Computed values

With r2SCAN meta-GGA, we obtain for Er5Ru2O12 in C2/m an electron effective mass in a direction tilted 4 degrees from the a axis of 3.4 mₑ, an electron mass parallel to the b-axis of 14 mₑ and an effective electron mass at 4° to the ab-plane normal of 17 mₑ.
With r2SCAN with spin–orbit coupling, we obtain for CsCr(SO4)2 in P-3 a chromium orbital moment m_orb for S ∥ c of -0.029 μ_B and an orbital contribution to the Cr magnetic moment with spins oriented along the a axis of -0.028 μ_B.
With r2SCAN+U, we obtain for LaCr3Ti4O12 in Im-3 a N_5d(E_F) of La in states/(eV·La atom) of 0.015, a N_4f(E_F) of La in states/(eV·La atom) of 0.034, a N_3d(E_F) of Cr in states/(eV·Cr atom) of 0.036, a N_3d(E_F) of Ti in states/(eV·Ti atom) of 0.62 and a N_2p(E_F) of O in states/(eV·O atom) of 0.028.
Calculations on RbCuPdF5 in Pnma with r2SCAN meta-GGA yield a C11 of 32.7 GPa, a C12 of 32.1 GPa, a C13 of 22.5 GPa, a C22 of 104 GPa, a C23 of 34.1 GPa and a C33 of 76.5 GPa.